- interstitial O near the interface of SiO2 with Al0.25Ga0.75N of either polarity, 0.5 Å into the amorphous SiO2 from interface 2, the N face, (000-1), of Al0.25Ga0.75N against SiO2, bonded to 1 Ga + 1 Si at charge +2, bonded to 1 Ga + 1 Si at charge -2: HSE06 (remark: one site in one model; the defect moves or rebonds away from this site; this method missed its lab check) trap energy E_T − E_v in Al0.25Ga0.75N band-edge reference, vertical transition +1 → 0 2.20 eV, lattice relaxation energy following the vertical +1 → 0 transition 1.23 eV, trap energy E_T − E_v in Al0.25Ga0.75N band-edge reference, vertical transition 0 → +1 0.06 eV, lattice relaxation energy following the vertical 0 → +1 transition 0.91 eV, mass-weighted atomic displacement on charge capture or emission, ΔQ (+1/0) 3.3 amu^½ Å
- parallel bilayer of GaSe-type GaTe midway between AbbA BccB and AbbA CaaC stacking, sites lettered from the bottom, anions in capitals: r2SCAN+rVV10 (remark: not checked against measurements) relative energy with respect to AbbA BccB stacking 17.73 meV per unit cell, distance from the top atomic plane of the lower layer to the bottom atomic plane of the upper layer 3.692 Å
- gaseous MoCp2F2, name: bis(cyclopentadienyl)difluoromolybdenum: G0W0@ωB97X-D3(BJ)//ωB97X-D3(BJ) (remark: not checked against measurements) BE of occupied level 19 (levels counted from the highest, degeneracies grouped) 23.2 eV, BE of occupied level 20 (levels counted from the highest, degeneracies grouped) 27.5 eV, BE of occupied level 21 (levels counted from the highest, degeneracies grouped) 32.3 eV
- a parallel bilayer of CdI2-type PbBr2 in AbC AbC stacking, sites lettered from the bottom, anions in capitals: LDA (remark: not checked against measurements) VBM relative to the vacuum level above -6.873 eV, conduction band edge E_c relative to the vacuum level on the upper side -4.514 eV